Computed values

| Crystal | Space group | Case | Method | Result |
|---|---|---|---|---|
| tetragonal PdTi₂Zn | P4mm, no. 99 | (110) slab, film thickness 4.5 Å | PBE | average nearest-neighbor distance ⟨dNN⟩ 2.594 angstrom; distance between the top and bottom atomic planes of the slab 2.925 angstrom; shortest nearest-neighbor distance 2.526 angstrom |
| orthorhombic MnNbP | Pnma, no. 62 | (010) slab, film thickness 5.4 Å | PBEsol | average nearest-neighbor distance ⟨dNN⟩ 2.376 angstrom; distance between the top and bottom atomic planes of the slab 3.758 angstrom; shortest nearest-neighbor distance 2.303 angstrom |
| CdSe | - | (10-10) film, about 8 Å thick, with S for the outermost Se | PBE | average nearest-neighbor distance ⟨dNN⟩ 2.519 angstrom; out-of-plane distance between the outermost atoms 5.086 angstrom; nearest-neighbour separation between a substitutional atom and the host film 2.446 angstrom |
| NiAs-type SnCu | P63/mmc | (10-10) surface, 3.6 Å film | PBE | average nearest-neighbor distance ⟨dNN⟩ 2.576 angstrom; distance between the top and bottom atomic planes of the slab 1.830 angstrom; shortest nearest-neighbor distance 2.536 angstrom |
| rhombohedral O₃SbTi | R3m, no. 160 | (112̄0) slab, film thickness 5.6 Å | r2SCAN | average nearest-neighbor distance ⟨dNN⟩ 1.909 angstrom; distance between the top and bottom atomic planes of the slab 6.600 angstrom; shortest nearest-neighbor distance 1.807 angstrom |
| orthorhombic AlAs₅Ga₄ | Imm2, no. 44 | (100) slab, film thickness 8.1 Å | PBEsol | average nearest-neighbor distance ⟨dNN⟩ 2.446 angstrom; distance between the top and bottom atomic planes of the slab 6.567 angstrom; shortest nearest-neighbor distance 2.430 angstrom |
| CGaTa₂ | - | (101̄0) thin film, thickness: approx. 8 Å, indexing: ordered cell, substitution: In for outermost Ga | PBEsol | average nearest-neighbor distance ⟨dNN⟩ 2.308 angstrom; out-of-plane distance between the outermost atoms 7.723 angstrom; nearest-neighbour separation between a substitutional atom and the host film 3.010 angstrom |
| rhombohedral MgO₂Zn | R3m, no. 160 | (112̄0) slab, film thickness 4.8 Å | r2SCAN | average nearest-neighbor distance ⟨dNN⟩ 1.889 angstrom; distance between the top and bottom atomic planes of the slab 3.240 angstrom; shortest nearest-neighbor distance 1.844 angstrom |
| MoGe2 | Pnma | (100) surface, 6.3 Å film | PBEsol | average nearest-neighbor distance ⟨dNN⟩ 2.566 angstrom; distance between the top and bottom atomic planes of the slab 5.340 angstrom; shortest nearest-neighbor distance 2.549 angstrom |
| monoclinic As₂Nb | C2/m, no. 12 | (010) slab, film thickness 3.4 Å | PBE | average nearest-neighbor distance ⟨dNN⟩ 2.460 angstrom; distance between the top and bottom atomic planes of the slab 3.467 angstrom; shortest nearest-neighbor distance 2.438 angstrom |
| In2SeS | P-3m1 | sheet, 3 layers | PBE+D3(BJ) | average nearest-neighbor distance ⟨dNN⟩ 2.593 angstrom; out-of-plane distance between the outermost atoms 21.72 angstrom; average layer-to-layer distance 8.223 angstrom |
| WTi3C4 | R-3m | (11-20) surface, 4.6 Å film | PBE | average nearest-neighbor distance ⟨dNN⟩ 2.097 angstrom; distance between the top and bottom atomic planes of the slab 3.188 angstrom; shortest nearest-neighbor distance 2.043 angstrom |